First-principles data

NbRbAsO₅Cl (P4/nmm, tetragonal), niobium-site tantalum (Ta_Nb), substituted fraction x = 1/4
functional: HSE06
lattice parameter a: 6.677 Å
cell parameter along the c axis: 7.905 Å
mean nearest-neighbor distance dNN of the dopant site: 1.719 Å
relative change in volume per atom: -0.072 %

TiPtAu7 (Imm2)
functional: HSE06
enthalpy of formation: -0.13 eV/atom

(010)-oriented Al₄Ni₂NbTa surface (Cm, monoclinic), 7.5 Å slab
functional: r²SCAN
E_vac − EF: 4.21 eV

Ga₂RaBr₆ (R3, rhombohedral), two-dimensional crystal, thickness of 2 layers
functional: HSE06+D3(BJ)
computed minimum vertical band gap: 4.377 eV